Simulation summary

cubic CSn2Zr6 (Fm-3m) | r²SCAN | mean atomic volume 20 Å³ per atom
Sr2Pd4Bi3 (Cmce) | r²SCAN | ρλ along the worst axis 30.8 ×10⁻¹⁶ Ω m²
Tl4US4 (C2/m) | r2SCAN+rVV10 | S 3p orbital occupancy per atom 4.5 | centre of gravity of the occupied S 3p states with respect to the top of the valence band -2.97 eV
hexagonal GaN2Sc4Si (P-6m2) | r²SCAN | Si 3p orbital occupancy per atom 3.0 | occupied Si 3p band center relative to the Fermi level -2.51 eV | N 2p orbital occupancy per atom 4.2 | occupied N 2p band center relative to the Fermi level -4.09 eV